| crystal | symmetry | method | result |
|---|---|---|---|
| Eu4N2HBr | R-3m | r²SCAN | ε_2^inter(0.5 eV) 17; ε_2^inter(0.75 eV) 13; ε_2^inter(1 eV) 7.1; ε_2^inter(1.25 eV) 5.9; ε_2^inter(1.5 eV) 3.7; ε_2^inter(2 eV) 1.8 |
| Y-Cu-Ga compound Y4Cu2Ga5 | P2/m | r²SCAN | color coordinate L* 78; redness (a*) 1; CIELAB yellow-blue coordinate b* 2; CIELAB chroma C* 3 |